## bare W(110) vs. amorphous Si3N4, NH2 and NH densities 4.3 and 4.3 nm⁻², initial uptake of MoCl5 after the inhibitor pyrrole (100 Pa; a full layer wherever it stays), precursor at 10 Pa
transition-state theory on rev-vdW-DF2//r2SCAN+rVV10 (no better than guessing on published processes) results
remark: this method missed its lab check on sticking probabilities; first steps on ideal surfaces, not a film's selectivity; one patch of a glass that a learned potential made; the limits are for a further step that takes 1 s or no time; the slab has a lower form; this approach missed its lab check on selectivity; uptake on Si3N4 is rough; uptake on W(110) is rough
lower limit of log10 of the uptake rate on W(110) over that on Si3N4 (400 °C): -1.8
lower limit of log10 of the uptake rate on W(110) over that on Si3N4 (550 °C): -2.5
upper limit of log10 of the uptake rate on W(110) over that on Si3N4 (400 °C): 0.5
upper limit of log10 of the uptake rate on W(110) over that on Si3N4 (550 °C): -1.5